Calculated properties

ordered Ga0.5Al0.5Sb (Pmc2_1, orthorhombic), (010) surface plane, t_film = 22.7 Å
functional: SevenNet-0 (machine-learned potential)
surface energy γ: 0.43 J m⁻²

ordered Mg0.5Zn0.5Se (R3m, rhombohedral), (11-20) surface plane, t_film = 4.1 Å
functional: SevenNet-0 (machine-learned potential)
surface energy γ: 0.31 J m⁻²

D022 NbPd3, (100) surface plane, t_film = 5.8 Å
functional: DFT-PBE
remark: doubtful: it includes the strain energy of another functional's geometry
surface energy γ: 2.05 J m⁻²

wurtzite MgO (P6_3mc, hexagonal), (11-20) surface plane, t_film = 5.0 Å
functional: vdW-DF-C09
remark: doubtful: it includes the strain energy of another functional's geometry
surface energy γ: 1.72 J m⁻²
experimental value: MgO (Fm-3m): mean surface energy 1 J/m² (298 K, in vacuum)

intermetallic K5Ca2Bi3 (I4/mmm, tetragonal), (100) surface plane, t_film = 11.3 Å
functional: DFT-PBE
surface energy γ: 0.29 J m⁻²

intermetallic GaAl2 (I4/mmm, tetragonal), (001) surface plane, t_film = 5.9 Å
functional: DFT (LDA)
remark: doubtful: it includes the strain energy of another functional's geometry
surface energy γ: 1.21 J m⁻²

intermetallic LiHg3 (P6_3/mmc, hexagonal), (0001) surface plane, t_film = 9.6 Å
functional: r2SCAN+D3(BJ)
remark: doubtful: it includes the strain energy of another functional's geometry
surface energy γ: 0.65 J m⁻²

intermetallic FePd (R-3m, rhombohedral), (10-10) surface plane, t_film = 3.9 Å
functional: MEAM (force field)
surface energy γ: 1.90 J m⁻²